Task: estimate the PBEsol result for Nb4V3Mo2 (space group P-3m1).
Answer: V/N 16 Å^3/atom